- the reaction Ru(CH2CHCH2)2* → Ru(CH2CHCH2)* + CH2CHCH2* on Ru(0001): harmonic transition-state theory on optB88-vdW//rev-vdW-DF2 (remark: the same calculation in rev-vdW-DF2 missed its lab check on barriers; close to its periodic image, so may depend on the cell's size) log10 k<sub>fwd</sub> (s⁻¹) at 200 °C 9.0, log10 k<sub>fwd</sub> (s⁻¹) at 300 °C 9.7, log10 k<sub>fwd</sub> (s⁻¹) at 400 °C 10.2, log10(k<sub>rev</sub>/s⁻¹) at 300 °C, per site at unit coverages 7.4
- conversion of surface-bound cyclo[CCH(O)CH<sub>2</sub>CH<sub>2</sub>CCHCH<sub>2</sub>CH<sub>2</sub>] to cyclo[CCCH<sub>2</sub>CH<sub>2</sub>CCH(O)CH<sub>2</sub>CH<sub>2</sub>] by O adatoms, with OH* as co-product, on Ir(100): harmonic transition-state theory on rev-vdW-DF2 (remark: this method missed its lab check on barriers) log10 of the forward rate coefficient in s⁻¹ per surface site at 200 °C, for unit coverages of the reactants 2.1, log10 of the forward rate coefficient in s⁻¹ per surface site at 300 °C, for unit coverages of the reactants 4.0, log10 of the forward rate coefficient in s⁻¹ per surface site at 400 °C, for unit coverages of the reactants 5.3, log10(k<sub>rev</sub>/s⁻¹) at 300 °C, per site at unit coverages -0.3
- the reaction H2O* → OH* + H* on Al-terminated D023-ZrAl3(110): harmonic transition-state theory on RPBE//rev-vdW-DF2 log10 k<sub>fwd</sub> (s⁻¹) at 200 °C 9.2, log10 k<sub>fwd</sub> (s⁻¹) at 300 °C 9.7, log10 k<sub>fwd</sub> (s⁻¹) at 400 °C 10.1, log10(k<sub>rev</sub>/s⁻¹) at 300 °C, per site at unit coverages -0.8, log10 of the reactive sticking coefficient at 300 °C -3.2
- Cl elimination from adsorbed SiHCl<sub>3</sub> to adsorbed SiHCl<sub>2</sub> on Si-terminated RhSi(011) (MnP-type, lattice axes b < a < c) carrying 20.2 Rh/nm², 1.58 nm² cell: harmonic transition-state theory on optB88-vdW//rev-vdW-DF2 (remark: the same calculation in rev-vdW-DF2 missed its lab check on clean surfaces' barriers; an adsorbed state may be short-lived; it may split as it lands; the saddle is mainly another motion than the bond's breaking) log10 k<sub>fwd</sub> (s⁻¹) at 200 °C 11.0, log10 k<sub>fwd</sub> (s⁻¹) at 300 °C 11.2, log10 k<sub>fwd</sub> (s⁻¹) at 400 °C 11.4
- dissociation of adsorbed MoI<sub>4</sub> into adsorbed MoI<sub>3</sub> and I on Al-precovered Mo(110) (14.3 Al atoms per nm²), 1.12 nm² cell: harmonic transition-state theory on optB88-vdW//rev-vdW-DF2 (remark: the same calculation in rev-vdW-DF2 missed its lab check on clean surfaces' barriers; may be too fast, as any rise to the separated fragments isn't counted) log10 k<sub>fwd</sub> (s⁻¹) at 200 °C 10.0, log10 k<sub>fwd</sub> (s⁻¹) at 300 °C 10.4, log10 k<sub>fwd</sub> (s⁻¹) at 400 °C 10.7, log10 of the reactive sticking coefficient at 300 °C 0.0
- reaction Al(iPr-amd)(CH3)2* → Al(iPr-amd)(CH3)* + CH3* on Al/Cu-terminated θ-CuAl2(101), iPr-amd: N,N'-diisopropylacetamidinate: harmonic transition-state theory on rev-vdW-DF2 (remark: this method missed its lab check on barriers; an earlier saddle may be higher; no saddle was found on the path) log10 k<sub>fwd</sub> (s⁻¹) at 200 °C 9.9, log10 k<sub>fwd</sub> (s⁻¹) at 300 °C 10.6, log10 k<sub>fwd</sub> (s⁻¹) at 400 °C 11.0, log10(k<sub>rev</sub>/s⁻¹) at 300 °C, per site at unit coverages 5.1, log10 of the reactive sticking coefficient at 300 °C -1.5
- reaction Rh(EtCp)(chd)* → Rh(cyclo[CH2CHCHCHCHCH])(EtCp)* + H* on Rh(211) precovered with 1.1 (EtCp) per nm², 1.78 nm² cell, chd: 1,3-cyclohexadiene: harmonic transition-state theory on RPBE//rev-vdW-DF2 (remark: an adsorbate's ring lies on the surface, and has nearly left its metal; may be too fast, as any rise to the separated fragments isn't counted; the reactant is unbound in this method, so this means little) log10 k<sub>fwd</sub> (s⁻¹) at 200 °C 9.3, log10 k<sub>fwd</sub> (s⁻¹) at 300 °C 10.1, log10 k<sub>fwd</sub> (s⁻¹) at 400 °C 10.6
- elimination of one N(CH<sub>3</sub>)<sub>2</sub> ligand from surface-bound Al(N(CH<sub>3</sub>)<sub>2</sub>)2(cyclopentadienyl), leaving Al(N(CH<sub>3</sub>)<sub>2</sub>)(cyclopentadienyl)* and N(CH<sub>3</sub>)<sub>2</sub>* on the Al-terminated (100) face of RuAl: harmonic transition-state theory on rev-vdW-DF2 (remark: this method missed its lab check on barriers; an adsorbate's ring lies on the surface, and has nearly left its metal) log10 k<sub>fwd</sub> (s⁻¹) at 200 °C 4.7, log10 k<sub>fwd</sub> (s⁻¹) at 300 °C 6.2, log10 k<sub>fwd</sub> (s⁻¹) at 400 °C 7.3
- surface step SiI<sub>3</sub>OC(CH<sub>3</sub>)(CHC(CH<sub>3</sub>)(O))* → acac* + SiI<sub>3</sub>* on the Co/Si-terminated CoSi<sub>2</sub>(110) surface, acac: acetylacetonate: harmonic transition-state theory on RPBE//rev-vdW-DF2 (remark: a lower, chelated state may have been missed; a lower path, on which other bonds change too, may exist; the reactant is unbound in this method, so this means little) log10 k<sub>fwd</sub> (s⁻¹) at 200 °C 6.8, log10 k<sub>fwd</sub> (s⁻¹) at 300 °C 8.0, log10 k<sub>fwd</sub> (s⁻¹) at 400 °C 8.7
- elementary step AlClI<sub>3</sub>* → AlI<sub>3</sub>* + Cl* on the Al/Cu-terminated η2-CuAl(001) surface, with cell axes ordered b < c < a: harmonic transition-state theory on rev-vdW-DF2 (remark: this method missed its lab check on barriers) log10 k<sub>fwd</sub> (s⁻¹) at 200 °C 12.2, log10 k<sub>fwd</sub> (s⁻¹) at 300 °C 12.3, log10 k<sub>fwd</sub> (s⁻¹) at 400 °C 12.3, log10(k<sub>rev</sub>/s⁻¹) at 300 °C, per site at unit coverages 11.7
- Co(CO)<sub>3</sub>(NO)* ⟶ Co(CO)<sub>3</sub>* + NO* on Co/Si-terminated CoSi(100) with a N(CH<sub>3</sub>)<sub>2</sub> areal density of 2.6 per nm², 1.17 nm² cell: harmonic transition-state theory on rev-vdW-DF2 (remark: this method missed its lab check on clean surfaces' barriers; a pose with a barely broken bond is lower; an adsorbed state may be short-lived; it may split as it lands; the layer rearranges into a higher form than its reference, and a lower one may exist; no saddle, as the path falls straight to the products; may be too fast, as any rise to the separated fragments isn't counted) log10 k<sub>fwd</sub> (s⁻¹) at 200 °C 13.0, log10 k<sub>fwd</sub> (s⁻¹) at 300 °C 13.1, log10 k<sub>fwd</sub> (s⁻¹) at 400 °C 13.1
- SiCl<sub>4</sub>* → SiCl<sub>3</sub>* + Cl* on Ni/Si-terminated NiSi(111) with 2.6 preadsorbed PF<sub>3</sub> per nm², 1.16 nm² cell: harmonic transition-state theory on RPBE//rev-vdW-DF2 (remark: may be too fast, as any rise to the separated fragments isn't counted; the reactant is unbound in this method, so this means little) log10 k<sub>fwd</sub> (s⁻¹) at 200 °C -4.5, log10 k<sub>fwd</sub> (s⁻¹) at 300 °C -1.7, log10 k<sub>fwd</sub> (s⁻¹) at 400 °C 0.3
- reaction TiCpCl3* → Ti(cyclo[CCHCHCHCH])Cl3* + H* on Si-terminated C54-TiSi2(111) precovered with 17.6 Ti per nm², 1.36 nm² cell: harmonic transition-state theory on r2SCAN+rVV10//rev-vdW-DF2 (remark: the same calculation in rev-vdW-DF2 missed its lab check on clean surfaces' barriers; the program warned about an electronic state; an adsorbed state may be short-lived; it may split as it lands; only an estimate, as no saddle converged; may be too fast, as any rise to the separated fragments isn't counted; further bonds break past the saddle) log10 k<sub>fwd</sub> (s⁻¹) at 200 °C 9.8, log10 k<sub>fwd</sub> (s⁻¹) at 300 °C 10.4, log10 k<sub>fwd</sub> (s⁻¹) at 400 °C 10.9
- reaction HfH(cyclo[CCHCHCHCH])CpCl* → HfH(cyclo[CCHCHCHCH])(Cp)* + Cl* on Hf/N-terminated HfN(100): harmonic transition-state theory on r2SCAN+rVV10//rev-vdW-DF2 (remark: the same calculation in rev-vdW-DF2 missed its lab check on barriers) log10 k<sub>fwd</sub> (s⁻¹) at 200 °C 10.0, log10 k<sub>fwd</sub> (s⁻¹) at 300 °C 10.4, log10 k<sub>fwd</sub> (s⁻¹) at 400 °C 10.7, log10(k<sub>rev</sub>/s⁻¹) at 300 °C, per site at unit coverages 10.7
- SiF<sub>4</sub>(a) → SiF<sub>3</sub>(a) + F(a) on the Si-terminated (110) face of Mo<sub>5</sub>Si<sub>3</sub>: harmonic transition-state theory on RPBE//rev-vdW-DF2 log10 k<sub>fwd</sub> (s⁻¹) at 200 °C 0.4, log10 k<sub>fwd</sub> (s⁻¹) at 300 °C 2.4, log10 k<sub>fwd</sub> (s⁻¹) at 400 °C 3.8, log10(k<sub>rev</sub>/s⁻¹) at 300 °C, per site at unit coverages 2.3, log10 of the reactive sticking coefficient at 300 °C -13.5
- P loss from adsorbed Mo(NH<sub>3</sub>)P(PF<sub>3</sub>) to give Mo(NH<sub>3</sub>)(PF<sub>3</sub>)* and P* on β-Mo<sub>2</sub>N(001) with Mo/N termination: harmonic transition-state theory on rev-vdW-DF2 (remark: this method missed its lab check on barriers) log10 k<sub>fwd</sub> (s⁻¹) at 200 °C 4.6, log10 k<sub>fwd</sub> (s⁻¹) at 300 °C 6.1, log10 k<sub>fwd</sub> (s⁻¹) at 400 °C 7.1, log10(k<sub>rev</sub>/s⁻¹) at 300 °C, per site at unit coverages 9.7
- the reaction ZrCpCl3* → ZrCpCl2* + Cl* on Si-terminated ZrSi2(021) (axes c < a < b): harmonic transition-state theory on rev-vdW-DF2 (remark: this method missed its lab check on barriers; the barrier may be too low, as DFT didn't follow the whole path) log10 k<sub>fwd</sub> (s⁻¹) at 200 °C 11.3, log10 k<sub>fwd</sub> (s⁻¹) at 300 °C 11.6, log10 k<sub>fwd</sub> (s⁻¹) at 400 °C 11.7, log10(k<sub>rev</sub>/s⁻¹) at 300 °C, per site at unit coverages 3.0, log10 of the reactive sticking coefficient at 300 °C 0.0
- surface decomposition Ta(CH<sub>2</sub>)* → Ta* + CH<sub>2</sub>* on ε-phase TaN(10-11) terminated by N: harmonic transition-state theory on r2SCAN+rVV10//rev-vdW-DF2 (remark: the same calculation in rev-vdW-DF2 missed its lab check on barriers) log10 k<sub>fwd</sub> (s⁻¹) at 200 °C 3.5, log10 k<sub>fwd</sub> (s⁻¹) at 300 °C 5.1, log10 k<sub>fwd</sub> (s⁻¹) at 400 °C 6.3, log10(k<sub>rev</sub>/s⁻¹) at 300 °C, per site at unit coverages 9.5
- CHCHN(a) → C<sub>2</sub>H<sub>2</sub>(a) + N(a) on the Al-terminated (100) face of NiAl: harmonic transition-state theory on RPBE//rev-vdW-DF2 (remark: a much lower path may exist) log10 k<sub>fwd</sub> (s⁻¹) at 200 °C -6.4, log10 k<sub>fwd</sub> (s⁻¹) at 300 °C -3.0, log10 k<sub>fwd</sub> (s⁻¹) at 400 °C -0.6, log10(k<sub>rev</sub>/s⁻¹) at 300 °C, per site at unit coverages -5.1
- the reaction Ni(CH2CHCH2)(Cp)* → Ni(cyclo[CCHCHCHCH])(CH2CHCH2)* + H* on Si-terminated NiSi2(111) precovered with 5.2 CH2CHCH2 per nm², 1.15 nm² cell: harmonic transition-state theory on RPBE//rev-vdW-DF2 (remark: the surface itself rearranges; the layer rearranges into a lower form than its reference; the layer has a lower arrangement that the search missed; the saddle has no imaginary mode on a rigid slab; counts from the reactant's rearranged layer; the search may have missed a lower arrangement of the layer; a lower path may have been missed; may be too fast, as any rise to the separated fragments isn't counted; the reactant is unbound in this method, so this means little) log10 k<sub>fwd</sub> (s⁻¹) at 200 °C -17.7, log10 k<sub>fwd</sub> (s⁻¹) at 300 °C -12.6, log10 k<sub>fwd</sub> (s⁻¹) at 400 °C -8.9
- dissociation of cyclo[CH(SiI)CHCHCHCH]* into cyclo[CH(Si)CHCHCHCH]* and I* on Sc/Si-terminated ScSi(010) (c < a < b setting): harmonic transition-state theory on RPBE//rev-vdW-DF2 log10 k<sub>fwd</sub> (s⁻¹) at 200 °C 9.8, log10 k<sub>fwd</sub> (s⁻¹) at 300 °C 10.2, log10 k<sub>fwd</sub> (s⁻¹) at 400 °C 10.5, log10(k<sub>rev</sub>/s⁻¹) at 300 °C, per site at unit coverages -1.0